With r²SCAN with HSE06 band edges, we obtain for the point defect H_i in Na2Cu2ZrS4 (sodium copper zirconium sulfide) in C2/m, No. 12 a (+/0) donor level above the valence band of 0.72 eV and a (+/0) donor level below the conduction band of 0.01 eV. With r²SCAN, we obtain for a La_Hf-F_O pair in hafnium dioxide in Pca21, No. 29 (remark: the host may rearrange around F_O–La_Hf(+2)) a (2+/+) double donor level above the valence band of -0.12 eV. Calculations on O on N's site next to O on N's site in Si2N2O in Cmc21 with PBE0 (remark: the host may rearrange around O_N–O_N(-1)) yield a (-/2-) double acceptor level above the valence band of 5.69 eV. Calculations on N on Se's site in NaSmSe2 in R-3m with r²SCAN+rVV10 with HSE06 band edges (remark: 4f levels left out) yield a (0/-) acceptor level above the valence band of 0.38 eV and a (0/-) acceptor level below the conduction band of 2.17 eV. Calculations on the point defect Va_N in lithium carbodiimide in I4/mmm, No. 139 with HSE yield a (+/0) donor level above the valence band of 3.86 eV, a (+/0) donor level below the conduction band of 1.03 eV, a (0/-) acceptor level above the valence band of 4.85 eV and a (0/-) acceptor level below the conduction band of 0.04 eV. Calculations on the point defect O_i in aluminium tantalate in I41md, No. 109 with r²SCAN with HSE06 band edges (remark: further charges may be stable) yield a (0/2-) transition level above the valence band of 2.25 eV and a (0/2-) transition level below the conduction band of 2.02 eV. With HSE, we obtain for a vanadium substitutional on Al in Rb2NaAl6F21 (rubidium sodium aluminum fluoride) in C2, No. 5 (Wyckoff site 4c, atomic coordinates 0.19, 0.22, 0.31) (remark: By its imaginary polar vibration the perfect crystal would distort at 0 K, and these numbers are for the undistorted form) a (2+/+) double donor level above the valence band of 0.49 eV, a (2+/+) double donor level below the conduction band of 9.08 eV, a (+/0) donor level above the valence band of 3.21 eV, a (+/0) donor level below the conduction band of 6.35 eV, a (0/-) acceptor level above the valence band of 6.75 eV and a (0/-) acceptor level below the conduction band of 2.81 eV. Calculations on the point defect Va_O in strontium yttrium oxide in Fd-3m, No. 227 with DD-RSH-CAM (remark: further charges may be stable) yield a (2+/+) double donor level above the valence band of 3.71 eV, a (2+/+) double donor level below the conduction band of 3.13 eV, a (+/0) donor level above the valence band of 5.03 eV and a (+/0) donor level below the conduction band of 1.81 eV. With r²SCAN with HSE06 band edges, we obtain for the point defect Cl_O in BaCl2·H2O in Pnma, No. 62 a (+/-) transition level above the valence band of 2.75 eV and a (+/-) transition level below the conduction band of 3.87 eV. With DD-RSH-CAM, we obtain for Al on Be's site in BeZnSn2As4 in I-4 a (+/0) donor level above the valence band of 1.22 eV and a (+/0) donor level below the conduction band of 0.00 eV. With r²SCAN, we obtain for a H_i-Va_Ge pair in germanium (remark: at or just beyond a band edge in HSE06) a (+/0) donor level above the valence band of -0.11 eV. Calculations on the point defect Va_As in Ba2MgAs2 (barium magnesium arsenide) in Cmc21, No. 36 (site at 0 0.44 0.8, multiplicity 4, Wyckoff letter a) with r²SCAN+rVV10 with HSE06 band edges yield a (2+/+) double donor level above the valence band of 0.70 eV, a (2+/+) double donor level below the conduction band of 0.76 eV, a (+/0) donor level above the valence band of 1.44 eV and a (+/0) donor level below the conduction band of 0.02 eV.